Task: estimate the r2SCAN+rVV10//rev-vdW-DF2 result for the reaction Sc(Me-amd)Cp2* + H* → ScCp2* + HMe-amd* on Al/Sc-terminated Al3Sc(111) precovered with 6.9 H per nm² (2.03 nm² cell, HMe-amd: N,N'-dimethylacetamidine, Me-amd: N,N'-dimethylacetamidinate) (remark: the same calculation in rev-vdW-DF2 missed its lab check on clean surfaces' barriers; the layer rearranges into a higher form than its reference, and a lower one may exist; the search may have missed a lower arrangement of the layer; only an estimate, as no saddle converged).
Answer: E<sub>TS</sub> − E<sub>IS</sub>, with the reactants adsorbed separately as the initial state 2.50 eV

Q: What does LAK on r2SCAN geometries give for a Ga atom (bonded to 5 O; to 4 O without the defect; 3.60 Å from the defect) at an O vacancy with one H 2.8 Å away (charge -1; as H on metal; the missing O was bonded to 3 In; the metals nearest to the vacant site are In at 1.6 Å, In at 1.8 Å, In at 2.3 Å, In at 3.2 Å and Ga at 3.6 Å) in amorphous 3:1:1 indium-gallium-zinc oxide (remark: such values missed their lab check; a learned potential made the glass; it may ionize in a larger cell; metals trap two of the electrons, and in HSE06 such forms are almost never as stable as charge +1)?
A: The gallium-71 quadrupolar coupling C_Q is -8.3 MHz.

Task: estimate the optB88-vdW//rev-vdW-DF2 result for dissociation of adsorbed SiHBr<sub>2</sub> into SiBr<sub>2</sub>* and H* on Si-terminated Mo<sub>5</sub>Si<sub>3</sub>(110) (remark: not checked against measurements).
Answer: reaction energy at infinite separation of the adsorbed species -0.14 eV

Task: estimate the DD-PBE0 on HSE06 geometries result for Si on Al's site next to a vacancy of N in wurtzite AlN (P63mc) (charge -1, spin 1/2, about Cs symmetry, nucleus: Al with 3 N at 1.93 to 1.95 Å, 2.71 Å from the atom with the most spin, mean of 2 alike) (remark: the sign means little, as η is near 1).
Answer: ²⁷Al C<sub>Q</sub> 5.98 MHz

Task: estimate the RPBE//rev-vdW-DF2 result for the reaction Si2H6* → 2 SiH3* on Ni-terminated δ-Ni2Si(100) (axes b < a < c) precovered with 2.9 PF3 per nm² (1.05 nm² cell) (remark: the barrier may be too high, as the path starts above the reactants' lowest state; the saddle has no imaginary mode on a rigid slab; the layer rearranges into a higher form than its reference, and a lower one may exist; the barrier may be too low, as DFT didn't follow the whole path; an earlier saddle may be higher).
Answer: TS energy vs. gas-phase reactant -0.47 eV

Q: What does RPBE give for Ti_Co at an edge ⟨a⟩ dislocation with a prismatic glide plane in cobalt (P6<sub>3</sub>/mmc, no. 194) (1/3⟨11-20⟩(1-100) slip system, line direction ξ = [0001], 1 defect per 8.2 Å of line length) (remark: the same calculation in r2SCAN missed its lab check in other metals)?
A: The binding energy to the dislocation (positive = attractive) is 0.90 eV.

Task: estimate the r2SCAN+rVV10 result for one HF molecule in vitreous As<sub>2</sub>Se<sub>3</sub> (remark: not checked against measurements; a learned potential made the glass).
Answer: solution energy at the most stable site (relative to the free gas, negative if bound, median of 5 cells) -0.53 eV and E<sub>sol</sub> + ΔZPE (lowest-energy site, free-gas reference, negative if bound, median of 5 cells) -0.49 eV

Task: estimate the r2SCAN+rVV10 result for F-terminated Si(111) (one F per top Si atom) with 10.4 F per nm² additionally adsorbed (1.15 nm² supercell) (remark: a rebuilt layer, which a real surface needn't reach).
Answer: average Bader charge before modification on lifted surface Si bonded to 1 added F 0.88 e

Task: estimate the PBEsol on rescaled r2SCAN geometries result for a free-standing 1.17 nm thick (001) film of MoSi2 (I4/mmm) (9 atomic layers, both faces Si-terminated and cut 1.29 Å above the next Mo layer, with 9.7 N atoms/nm² adsorbed in an ordered layer on the top face).
Answer: Fermi-level DOS normalized per conductor atom 0.386 states/(eV atom)

Q: What does rev-vdW-DF2//r2SCAN+rVV10 give for the reaction HCl(g) → HCl(surface, split or whole) on GaN(0001) with 75% of the surface Ga atoms terminated by NH<sub>2</sub> and 25% by NH<sub>3</sub>, after adsorption of 7.6 HCl/nm² (1.05 nm² supercell) (remark: not checked against measurements; a rebuilt layer, which a real surface needn't reach; the polar slab has an unscreened field)?
A: The ΔE<sub>r</sub> averaged over coverage from 0 to this value is -1.41 eV and the incremental reaction energy, averaged from 5.7 per nm² up to this coverage is -1.15 eV.

Q: What does optB88-vdW on rev-vdW-DF2 geometries give for an ordered monolayer of the phosphonic acid C11H23O3P (R-PO(OH)2 → RPO3H* + ½ H2, R = undec-10-enyl) on unmodified iridium (111) (remark: this kind of calculation missed its lab check)?
A: The coverage Γ of lowest E per molecule (tested at 3.93, 4.49 and 5.24) is 3.93 molecules/nm².

Q: What does RPBE//rev-vdW-DF2 give for the reaction Al(hfac)(CH3)2* → Al(hfac)(CH3)* + CH3* on Al/Cu-terminated η2-CuAl(001) (axes b < c < a) (hfac: hexafluoroacetylacetonate) (remark: this method puts whole depositions too far uphill)?
A: The reaction energy at infinite separation of the adsorbed species is -0.76 eV.

Task: estimate the rev-vdW-DF2//r2SCAN+rVV10 result for the ligand transfer F* + Hhfac → hfac* + HF, which hands hfac to a top Li atom (originally bonded to 5 F) on (100) LiF (1.18 nm² supercell) (remark: r2SCAN+rVV10 missed its lab check on barriers; a lower path may exist; no saddle was found; the barrier may be largely the molecule's release from another site; the product has a lower form).
Answer: ΔE‡ relative to the adsorbed state 1.69 eV

Q: What does ωB97M-V//r2SCAN+rVV10 give for the reaction O-Hf(NEt2)3* + H → O-Hf(NEt2)2* + HNEt2 (ligand's removal by a hydrogen atom; following O-H* + Hf(NEt2)4 → O-Hf(NEt2)3* + HNEt2; the grafted Hf is bonded to one O and one OH of the surface) on low-cristobalite SiO<sub>2</sub>(101) with 4.9 single silanol groups per square nanometre (1.63 nm² supercell) (remark: not checked against measurements; a lower path may exist)?
A: The transition-state energy relative to the separated reactants is 0.47 eV, the backward barrier from the adsorbed products is 0.94 eV and the overall energy barrier including desorption (largest rise from any state to a later one) is 0.69 eV.

Q: What does HSE06 give for Se on O's site in rhombohedral BaTiO3 (R3m)?
A: The nearest-neighbour distance d<sub>NN</sub> of Se (neighbour: O), charge +4 is 1.76 Å, the displacement of Se from the lattice site in charge state +4 is 1.03 Å, the nearest-neighbour distance d<sub>NN</sub> of Se (neighbour: O), charge +2 is 1.86 Å, the displacement of Se from the lattice site in charge state +2 is 0.26 Å, the nearest-neighbour distance d<sub>NN</sub> of Se (neighbour: Ti), charge 0 is 2.35 Å and the displacement of Se from the lattice site in charge state 0 is 0.08 Å.

Task: estimate the r2SCAN-D4/SMD//B3LYP-D4 result for the aqueous cleavage of the Si-Ge bond of SiF3-Ge(SiH3)3 (a cluster model of SiGe) by F⁻ (3 further explicit waters, etchant at 1 mol/L, associative path) (remark: this method missed its lab check; no saddle was found, so a constrained structure stands in for it).
Answer: first transition-state free energy referenced to the reactants at infinite separation (silicon–fluorine bond formation, 25 °C) 26.6 kJ mol⁻¹

Q: What does r2SCAN on HSE06 geometries give for Cr on La's site in hexagonal La2O3 (P-3m1) (charge 0, spin 3/2, about Cs symmetry, nucleus: Cr with 4 O at 1.86 to 1.94 Å, part of the defect and with the most spin) (remark: transition-metal guests' couplings missed their lab check; the orbital term is left out, and may be large; in a test radical the isotropic part was over 25% off the all-electron value)?
A: The Fermi contact hyperfine coupling of ⁵³Cr is 24.5 MHz and the axial part (A∥ − A<sub>iso</sub>)/2 of the ⁵³Cr hyperfine tensor is 0.78 MHz.

Q: What does HISS give for Mn on Sn's site in rutile SnO2 (P42/mnm) (net spin 4 μB at charge +1 and 3 μB at charge 0) (remark: such values missed their lab check)?
A: The vertical emission energy for radiative electron capture at charge state +1 is 1.81 eV and the vertical absorption energy for exciting a valence band electron to the defect at charge +1 is 2.24 eV.

Task: estimate the harmonic transition-state theory on RPBE//rev-vdW-DF2 result for the reaction Ru(Me-amd)2(CO)2* → Ru(Me-amd)2(CO)* + CO* on Ru(10-15) precovered with 10.6 B per nm² (1.69 nm² cell, Me-amd: N,N'-dimethylacetamidinate) (remark: the barrier may be far too high, as the path may not begin at the reactant's lowest pose; the saddle has no imaginary mode on a rigid slab; the surface itself rearranges; the search may have missed a lower arrangement of the layer; may be too fast, as any rise to the separated fragments isn't counted).
Answer: log10 γ at 300 °C, γ = reaction probability per gas-surface collision -7.6

Task: estimate the r2SCAN+rVV10 on rescaled r2SCAN geometries result for B migration by the interstitial mechanism in Nb4N3 (I4/mmm) (on the way B takes a site of N and pushes that atom out) (remark: not checked against measurements; a lower path may have been missed).
Answer: classical energy barrier to three-dimensional migration (no ZPE) 4.73 eV and activation energy for three-dimensional migration including r2SCAN zero-point energy 4.69 eV

Task: estimate the r2SCAN result for cleavage on the (110) plane of RuTi (Pm-3m) (remark: this method missed its lab check; leaves out plastic flow and lattice trapping).
Answer: Griffith fracture toughness K_Ic (min. over crack front orientations) 1.32 MPa m^0.5 and Griffith K_Ic for the toughest crack-front direction 1.39 MPa m^0.5

Q: What does r2SCAN give for a Ga atom (bonded to 5 O; 3.12 Å from the defect) at interstitial H (charge -1; as H on metal; nearest metals Ga at 1.6 Å, Ga at 1.7 Å, Ga at 2.7 Å, Ga at 3.1 Å and Ga at 3.1 Å) in amorphous oxide of In and Ga in the atomic ratio 1:5 (remark: not checked against measurements; a learned potential made the glass; usually not the lowest form at this charge; without the cell's charged background, about 0.2 eV higher per unit of positive charge; with the core hole its sign may differ)?
A: The initial-state Ga 1s core-level shift (CLS) from the mean Ga binding energy in the defect-free film is -0.41 eV and the initial-state gallium 1s core-electron binding energy minus that of the same atom without the defect is -0.20 eV.

Task: estimate the LDA on r2SCAN+rVV10 geometries result for a freestanding HfO<sub>2</sub> membrane with (100) faces and 6 cation layers, derived from the polar oIII polymorph (Pca2_1) (polar direction c, surface excess of 1 O per 25 Å² on each side, as peroxo species) (remark: not checked against measurements; the bare film is only metastable).
Answer: E<sub>ads</sub> per O bound as peroxide (vs. bare film + O<sub>2</sub>, negative if favorable) -0.384 eV

Task: estimate the PBEsol result for the band of the antisymmetric Si-N stretch of NH bonded to two Si (one mode per cell) at the reacting site after the step Ru(dmbd)(CO)3 → Ru(dmbd)(CO)2* + CO (dmbd = 2,3-dimethylbutadiene) on NH<sub>2</sub>/NH-terminated β-Si<sub>3</sub>N<sub>4</sub>(0001) (6.0 NH<sub>2</sub> nm⁻², 6.0 NH nm⁻²) (1.5 nm² surface cell) (remark: not checked against measurements; the product may have lower forms).
Answer: I<sub>IR</sub> per cell (E ⊥ surface) 0.0 km/mol

Q: What does HSE06 on r2SCAN geometries give for the amorphous oxide of In and Ga in the atomic ratio 2:1 (defect-free) (remark: such values missed their lab check; a learned potential made the glass)?
A: The mean size of the quadrupole coupling C_Q of ⁷¹Ga, highest of 8 quenched samples is 20.0 MHz and the 1σ scatter of the mean quadrupole coupling constant magnitude C_Q of ⁷¹Ga over 8 quenched samples is 1.5 MHz.

Q: What does r2SCAN ΔSCF on r2SCAN+rVV10 geometries give for a C atom (bonded to 3 H and Si; one of 2 alike) of intact adsorbed SiMe2(NMe2)2 on hydroxylated anatase TiO2(001), with 4.7 terminal OH per nm² (coverage 0.78 per nm²) (remark: not checked against measurements; the real surface's full reconstruction is left out; at best metastable, as a reacted form is lower)?
A: The C 1s binding energy shift relative to C bonded to 3 H and one Si in gas-phase SiMe2(NMe2)2 is -0.38 eV, the C 1s core-level shift in the initial-state approximation, referenced to C bonded to 3 H and Si in gaseous Me2Si(NMe2)2 is 0.74 eV and the C 1s final-state shift referenced to C bonded to 3 H and Si in the free Me2Si(NMe2)2 molecule is -1.12 eV.

Task: estimate the HSE06-D3(BJ) on r2SCAN+rVV10 geometries result for a bilayer of H-WSeTe (Se-W-Te from the bottom) on H-WSeTe (Te-W-Se from the bottom) midway between AbA BcB and AbA CaC stacking (sites labeled bottom to top, uppercase for anions and lowercase for cations) (remark: not checked against measurements; sensitive to the layer spacing, which this method didn't relax).
Answer: total energy minus that of the AbA BcB stacking sequence 34.27 meV per unit cell

Task: estimate the r2SCAN result for Pt in an interstitial position in 4H-silicon carbide (4H, q = 0).
Answer: Bader effective charge of an individual Si atom at a distance of 2.5 Å from the defect center 2.72 e, Bader effective charge of an individual Si atom at a distance of 2.6 Å from the defect center 2.70 e, Bader effective charge of an individual Si atom at a distance of 2.8 Å from the defect center 2.72 e, Bader effective charge of an individual C atom at a distance of 2.9 Å from the defect center -2.66 e, mean Bader charge on 2 C atoms at 3.1 Å from the defect centre -2.74 e and mean Bader charge on 2 C atoms at 3.2 Å from the defect centre -2.73 e

Q: What does r2SCAN-D4/SMD//B3LYP-D4 with no outer waters and a literature proton hydration energy give for the electrode reaction [Cu(C<sub>2</sub>H<sub>4</sub>NO<sub>2</sub>)(H<sub>2</sub>O)<sub>3</sub>]⁺ + e⁻ ⇄ [Cu(C<sub>2</sub>H<sub>4</sub>NO<sub>2</sub>)(H<sub>2</sub>O)] + 2H<sub>2</sub>O (aqueous) (ligand, in any protonation state: acetohydroxamate) (remark: the same calculation in ωB97M-V/SMD missed its lab check; the method's mean absolute error on like measurements is 0.26 V)?
A: The E° vs SHE is -0.20 V.

Q: What does r2SCAN-D4//ωB97X-D3(BJ) give for the formation of Al(CH<sub>3</sub>)<sub>2</sub> and GeH<sub>3</sub>Cl from Al(CH<sub>3</sub>)<sub>2</sub>Cl and GeH<sub>3</sub> via gas-phase abstraction?
A: The ΔH of reaction at 298 K is 105.4 kJ mol⁻¹.

Task: estimate the PBEsol on r2SCAN geometries result for Ga in an interstitial position in tantalum disilicide (P6<sub>2</sub>22, no. 180) (remark: not checked against measurements; it pushes an atom of Si off its site).
Answer: solution energy of Ga relative to bulk Ga 4.39 eV

Q: What does DD-PBE0 on r2SCAN geometries give for interstitial Ge in amorphous Ta<sub>2</sub>O<sub>5</sub> (ground-state site in each structural model, averaged over models) (remark: not checked against measurements; a learned potential made the glass)?
A: The (2+/0) transition level above the valence band is 4.32 eV.